Within r2SCANh, lithium indium niobium oxide (Li₃InNb₈O₂₂) (space group P1, triclinic) is found to have an energy of formation of -2.74 eV per atom.

intermetallic Mg₁₇AgAl₁₁ (space group Cm, monoclinic) was studied in r2SCAN meta-GGA, where its energy of formation equals -0.03 eV per atom.

titanium niobium carbide (Ti₃Nb₂C₅) (space group C2/m, monoclinic) was studied in r2SCAN meta-GGA, where its energy of formation equals -0.88 eV per atom.

Within r2SCAN meta-GGA, neodymium platinum oxide (Nd₂PtO₄) (space group I4/mmm, tetragonal) is found to have an energy of formation of -2.71 eV per atom.

Ca2LaIr (space group Cmcm) was studied in r2SCAN meta-GGA, where its energy of formation equals -0.44 eV per atom.

Within r2SCAN meta-GGA, manganese germanide (Mn₄Ge) (space group I4/m, tetragonal) is found to have an energy of formation of -0.13 eV per atom.

tantalum niobium silicide (TaNb₂Si₂) (space group P4/mbm, tetragonal) was studied in r2SCAN meta-GGA, where its energy of formation equals -0.69 eV per atom.

intermetallic Mg₂Rh₃Sn (space group Cmmm, orthorhombic) was studied in r2SCAN meta-GGA, where its energy of formation equals -0.62 eV per atom.

Within r2SCAN+rVV10, Cd₃Te₂Se (space group Imm2, orthorhombic) is found to have an energy of formation of -0.58 eV per atom.

Within r2SCAN meta-GGA, scandium titanium phosphide (ScTiP) (space group P4/nmm, tetragonal) is found to have an energy of formation of -1.24 eV per atom.

Within HSE06 hybrid DFT, Mn2Sc2O7 (space group Fd-3m) is found to have an energy of formation of -2.61 eV per atom.

chalcopyrite BeSnAs₂ was studied in r2SCAN meta-GGA, where its energy of formation equals -0.25 eV per atom.

Within r2SCAN meta-GGA, NaYP2O7 (space group P21/m) is found to have an energy of formation of -2.86 eV per atom.

titanium manganese cobalt boride (Ti₂MnCo₅B₂) (space group P4/mbm, tetragonal) was studied in r2SCAN meta-GGA, where its energy of formation equals -0.45 eV per atom.

gadolinium tungsten oxide (Gd₂WO₆) (space group P2₁2₁2₁, orthorhombic) was studied in r2SCAN+U, where its energy of formation equals -3.24 eV per atom. When Gd2WO6 (C2/c) is measured, the formation enthalpy is -2824 kJ/mol.

ordered BeTe₀.₅S₀.₅ (space group I-42d, tetragonal) was studied in r2SCANh, where its energy of formation equals -0.80 eV per atom.